Computed values

Within PBEsol+DMFT, HfNb₂MoO₆ (R3) (at the lattice parameters of HfV₂MoO₆) is found to have a long-time d-shell moment in the paramagnet (maximum over sites) of 0.555 Bohr magnetons, a highest instantaneous on-site magnetic moment of the d electrons of 1.625 Bohr magnetons and a QP mass enhancement of 1.407.
cubic perovskite PbMoO₃ (Pm3̄m) was studied in PBEsol+DMFT, where its long-time d-shell moment in the paramagnet (maximum over sites) equals 0.551 Bohr magnetons, its highest instantaneous on-site magnetic moment of the d electrons equals 1.779 Bohr magnetons and its QP mass enhancement equals 1.548.
Within PBEsol+DMFT, Mn2P (I4/mcm) (+3.6% shear strain between [001] and [110]) is found to have a long-time d-shell moment in the paramagnet (maximum over sites) of 0.729 Bohr magnetons, a highest instantaneous on-site magnetic moment of the d electrons of 2.074 Bohr magnetons and a QP mass enhancement of 1.847.
Within PBEsol+DMFT, LuMn2Sb2 (P-3m1) is found to have a long-time d-shell moment in the paramagnet (maximum over sites) of 3.561 Bohr magnetons and a highest instantaneous on-site magnetic moment of the d electrons of 3.692 Bohr magnetons.
Ta2MoCO2 (Pm) (on the lattice of Ta2MoCN2) was studied in PBEsol+DMFT, where its long-time d-shell moment in the paramagnet (maximum over sites) equals 0.463 Bohr magnetons, its highest instantaneous on-site magnetic moment of the d electrons equals 1.762 Bohr magnetons and its QP mass enhancement equals 1.340.
FeNi₂CuN (P4/mmm) was studied in PBEsol+DMFT, where its long-time d-shell moment in the paramagnet (maximum over sites) equals 2.278 Bohr magnetons and its highest instantaneous on-site magnetic moment of the d electrons equals 2.575 Bohr magnetons.
BaPdO₃ (P6₃mc) was studied in PBEsol+DMFT, where its long-time d-shell moment in the paramagnet (maximum over sites) equals 0.039 Bohr magnetons and its highest instantaneous on-site magnetic moment of the d electrons equals 1.109 Bohr magnetons.
Within PBEsol+DMFT, Mn₂Fe₃ (Fmmm) (pressurized to 6 GPa) is found to have a long-time d-shell moment in the paramagnet (maximum over sites) of 1.574 Bohr magnetons and a highest instantaneous on-site magnetic moment of the d electrons of 2.244 Bohr magnetons.
Within PBEsol+DMFT, Nb (Im3̄m) (ε_[001] = +0.75%, uniaxial) is found to have a long-time d-shell moment in the paramagnet (maximum over sites) of 0.150 Bohr magnetons, a highest instantaneous on-site magnetic moment of the d electrons of 1.744 Bohr magnetons and a QP mass enhancement of 1.123.
Co₂Sn₃Pb (Fmm2) was studied in PBEsol+DMFT, where its long-time d-shell moment in the paramagnet (maximum over sites) equals 0.218 Bohr magnetons, its highest instantaneous on-site magnetic moment of the d electrons equals 1.411 Bohr magnetons and its QP mass enhancement equals 1.408.
ScTiNO₂ (I2₁2₁2₁) was studied in PBEsol+DMFT, where its long-time d-shell moment in the paramagnet (maximum over sites) equals 0.049 Bohr magnetons and its highest instantaneous on-site magnetic moment of the d electrons equals 1.248 Bohr magnetons.
Within PBEsol+DMFT, MgPtPdSi (Pmmm) (at the lattice parameters of MgPtPdGe) is found to have a long-time d-shell moment in the paramagnet (maximum over sites) of 0.014 Bohr magnetons, a highest instantaneous on-site magnetic moment of the d electrons of 0.642 Bohr magnetons and a QP mass enhancement of 1.006.
Co2PdPt5 (I4/mmm) was studied in PBEsol+DMFT, where its long-time d-shell moment in the paramagnet (maximum over sites) equals 1.743 Bohr magnetons, its highest instantaneous on-site magnetic moment of the d electrons equals 1.970 Bohr magnetons and its QP mass enhancement equals 3.749.
Within PBEsol+DMFT, layered LiNbO₂ is found to have a long-time d-shell moment in the paramagnet (maximum over sites) of 0.000 Bohr magnetons and a highest instantaneous on-site magnetic moment of the d electrons of 1.510 Bohr magnetons.
La₂Co₂Al (Immm) was studied in PBEsol+DMFT, where its long-time d-shell moment in the paramagnet (maximum over sites) equals 0.214 Bohr magnetons, its highest instantaneous on-site magnetic moment of the d electrons equals 1.459 Bohr magnetons and its QP mass enhancement equals 1.304.
Within PBEsol+DMFT, CdMnS2 (Pmm2) (remark: not the ground state) is found to have a long-time d-shell moment in the paramagnet (maximum over sites) of 4.805 Bohr magnetons and a highest instantaneous on-site magnetic moment of the d electrons of 4.825 Bohr magnetons.
Within PBEsol+DMFT, RhPtZnCd (Pmmm) is found to have a long-time d-shell moment in the paramagnet (maximum over sites) of 0.043 Bohr magnetons, a highest instantaneous on-site magnetic moment of the d electrons of 1.055 Bohr magnetons and a QP mass enhancement of 1.099.
Within PBEsol+DMFT, AgCr₂BiCl₈ (I422) (remark: not the ground state) is found to have a long-time d-shell moment in the paramagnet (maximum over sites) of 3.981 Bohr magnetons and a highest instantaneous on-site magnetic moment of the d electrons of 4.037 Bohr magnetons.
Within PBEsol+DMFT, Ca₂RuIrGaSi (Pmm2) is found to have a long-time d-shell moment in the paramagnet (maximum over sites) of 0.033 Bohr magnetons, a highest instantaneous on-site magnetic moment of the d electrons of 1.387 Bohr magnetons and a QP mass enhancement of 1.043.
Ta₃Ni₂ (I4/mmm) was studied in PBEsol+DMFT, where its long-time d-shell moment in the paramagnet (maximum over sites) equals 0.043 Bohr magnetons, its highest instantaneous on-site magnetic moment of the d electrons equals 1.042 Bohr magnetons and its QP mass enhancement equals 1.082.
Within PBEsol+DMFT, PtRhCu2 (Fm-3m) is found to have a long-time d-shell moment in the paramagnet (maximum over sites) of 0.307 Bohr magnetons, a highest instantaneous on-site magnetic moment of the d electrons of 1.210 Bohr magnetons and a QP mass enhancement of 1.182.
Within PBEsol+DMFT, TaRhAuMn (I-4m2) (on the lattice of TaRhNiMn) is found to have a long-time d-shell moment in the paramagnet (maximum over sites) of 2.313 Bohr magnetons and a highest instantaneous on-site magnetic moment of the d electrons of 2.813 Bohr magnetons.
Within PBEsol+DMFT, V2CAl (R-3m) is found to have a long-time d-shell moment in the paramagnet (maximum over sites) of 0.207 Bohr magnetons, a highest instantaneous on-site magnetic moment of the d electrons of 1.801 Bohr magnetons and a QP mass enhancement of 1.249.
Within PBEsol+DMFT, HfMoSi4C6 (Pmm2) is found to have a long-time d-shell moment in the paramagnet (maximum over sites) of 0.097 Bohr magnetons, a highest instantaneous on-site magnetic moment of the d electrons of 1.722 Bohr magnetons and a QP mass enhancement of 1.076.
Within PBEsol+DMFT, Li3RhO4 (Cmmm) (+2% biaxial strain in the (010) plane) is found to have a long-time d-shell moment in the paramagnet (maximum over sites) of 1.163 Bohr magnetons and a highest instantaneous on-site magnetic moment of the d electrons of 1.732 Bohr magnetons.
Within PBEsol+DMFT, MnTiF6 (R-3) (on the lattice of MnNiF6) is found to have a long-time d-shell moment in the paramagnet (maximum over sites) of 4.885 Bohr magnetons and a highest instantaneous on-site magnetic moment of the d electrons of 4.896 Bohr magnetons.
VMnGa (I4mm) was studied in PBEsol+DMFT, where its long-time d-shell moment in the paramagnet (maximum over sites) equals 0.391 Bohr magnetons, its highest instantaneous on-site magnetic moment of the d electrons equals 1.967 Bohr magnetons and its QP mass enhancement equals 1.425.
VPt₂ (Cmcm) was studied in PBEsol+DMFT, where its long-time d-shell moment in the paramagnet (maximum over sites) equals 0.408 Bohr magnetons, its highest instantaneous on-site magnetic moment of the d electrons equals 1.917 Bohr magnetons and its QP mass enhancement equals 1.296.
D022-Mn₃Ga (I4/mmm) (ε_[001] = +2%, uniaxial) was studied in PBEsol+DMFT, where its long-time d-shell moment in the paramagnet (maximum over sites) equals 2.968 Bohr magnetons and its highest instantaneous on-site magnetic moment of the d electrons equals 3.293 Bohr magnetons.
Within PBEsol+DMFT, TiTaNbMo₃ (Cmm2) is found to have a long-time d-shell moment in the paramagnet (maximum over sites) of 0.199 Bohr magnetons, a highest instantaneous on-site magnetic moment of the d electrons of 1.762 Bohr magnetons and a QP mass enhancement of 1.117.
Ba₂SrRuO₆ (I4/m) was studied in PBEsol+DMFT (remark: not the ground state), where its long-time d-shell moment in the paramagnet (maximum over sites) equals 1.422 Bohr magnetons, its highest instantaneous on-site magnetic moment of the d electrons equals 2.088 Bohr magnetons and its QP mass enhancement equals 2.261.
Within PBEsol+DMFT, Ni2AlSi2 (P-3m1) is found to have a long-time d-shell moment in the paramagnet (maximum over sites) of 0.000 Bohr magnetons, a highest instantaneous on-site magnetic moment of the d electrons of 0.940 Bohr magnetons and a QP mass enhancement of 1.062.